Simulation summary

Boltzmann equation in r²SCAN run on TmCrB4 [Pbam] (remark: without scattering by electrons or spins; metallic, and in good metals electrons carry most of the heat; the lattice part leaves out scattering by electrons, so may be too high) finished: anisotropy factor κ_lat(max)/κ_lat(min) at T = 300 K from the BTE with the r2SCAN meta-GGA = 1.29, lowest directional κL at 300 K (r2SCAN, phonon BTE) = 42.40 W/(m·K), mean phonon thermal conductivity at 300 K calculated with the r2SCAN functional = 47.5 W/(m·K)